With r²SCAN, we obtain for K$_2$Hg(BrO$_3$)$_2$(NO$_3$)$_2$ (space group #58) an electron effective mass m$_e$* along the c direction of 0.68 mₑ, an electron effective mass m$_e$* along the b direction of 1.8 mₑ and an electron effective mass m$_e$* along the a direction of 3.8 mₑ.
With r²SCAN, we obtain for TiCu4Au (space group F-43m) a d$_{NN}$(Cu–Cu) of 2.40 Å, a Cu–Au nearest-neighbor distance of 2.82 Å and a Ti–Cu nearest-neighbor distance of 2.82 Å.
Calculations on CaLaCu2 (space group Fm-3m) with r²SCAN yield an absorptive part of the interband relative permittivity at 3 eV of 8.3 and an absorptive part of the interband relative permittivity at 5 eV of 9.8.
With r²SCAN, we obtain for FeNi (space group #129) a d$_{NN}$(Ni–Ni) of 2.46 Å and a d$_{NN}$(Fe–Fe) of 2.48 Å.
With r²SCAN, we obtain for La$_2$MgTiO$_6$ (space group #12) an electron effective mass for density of states calculations of 3.3 mₑ, a CB effective density of states at 300 K of 1.5e+20 per cm³, an energy difference between the first and second conduction bands of 0.20 eV, a hole eff. mass of 2.0 mₑ, a hole DOS mass m$_{dh}$ of 2.8 mₑ and an effective valence band density of states (300 K) of 1.2e+20 per cm³.
With r2SCAN+rVV10, we obtain for K$_2$UOSe$_3$ (space group #71) an electron effective mass m$_e$* along the b direction of 1.6 mₑ and an electron effective mass m$_e$* along the a direction of 3.3 mₑ.
With r²SCAN, we obtain for V$_2$C (space group #62) a plasma frequency of 2.01 eV, a r.m.s. Fermi speed of 2.49 ×10⁵ m/s, an electrical resistivity times electron MFP of 32.9 ×10⁻¹⁶ Ω m², a lowest plasma frequency ω$_p$ of 1.96 eV, a Drude plasma energy (maximum over directions) of 2.04 eV and a product of resistivity and electron mean free path along the most favourable axis of 30.7 ×10⁻¹⁶ Ω m².
Calculations on ZrTa$_2$Nb$_2$ (space group #166) with r²SCAN yield a N(E$_F$) including spin-orbit coupling of 1.49 per eV per atom and a SOC-corrected cohesive energy of 6.56 eV atom⁻¹.
Calculations on Au(SeO$_3$)Br (space group #2) with r2SCAN+rVV10 yield an occupation n_2p per O atom of 4.8 and an occupied O 2p band centre relative to the VBM of -3.51 eV.
Calculations on C$_{15}$H$_{20}$N$_2$O$_2$ (space group #5) with r2SCAN+rVV10 yield an average volume of carbon atoms by Bader partitioning of 9.3 Å³, an average volume of hydrogen atoms by Bader partitioning of 5.9 Å³, an average volume of oxygen atoms by Bader partitioning of 18.4 Å³ and an average volume of nitrogen atoms by Bader partitioning of 14.4 Å³.
With r²SCAN, we obtain for Pd6In2As (space group P-62m) a Pd 4d PDOS at E$_F$ (states/eV/Pd atom) of 0.22, an In 5s PDOS at E$_F$ (states/eV/In atom) of 0.10, an In 5p PDOS at E$_F$ (states/eV/In atom) of 0.33, an As 4s PDOS at E$_F$ (states/eV/As atom) of 0.067 and an As 4p PDOS at E$_F$ (states/eV/As atom) of 0.45.
Calculations on Gd$_2$CdS$_4$ (space group #227) with r2SCAN+rVV10 shifted to the HSE06 gap yield an absorption coefficient at 589 nm from direct transitions of 0.66 per μm and a photovoltaic efficiency limit of a 0.5 μm film from direct optical transitions of 13.5 %.
With r²SCAN, we obtain for Ca$_5$Mg (space group #65) a Ca 3d PDOS at E$_F$ (states/eV/Ca atom) of 0.87.
With r²SCAN, we obtain for NiAl$_2$ (space group #140) a resistivity–mean free path product along the worst axis of 15.4 ×10⁻¹⁶ Ω m².
With r²SCAN, we obtain for LiInSnO$_4$ (space group #74) an electric field gradient V$_{zz}$ at Li of 0.055 ×10²¹ V/m², an asymmetry parameter η of the Li EFG tensor of 0.90, a magnitude of e²qQ/h at the Li site of 0.053 MHz, a max. NQR freq. (Li) of 0.030 MHz, an electric field gradient V$_{zz}$ at In of -7.03 ×10²¹ V/m² and an asymmetry parameter η of the In EFG tensor of 0.91.
With r2SCAN+rVV10, we obtain for Ni(H2PO2)2·6H2O (space group C2/c) an average Bader charge of Ni of 1.41 e, an average Bader charge of H of 0.34 e, an average Bader charge of P of 3.43 e and an average Bader charge of O of -1.37 e.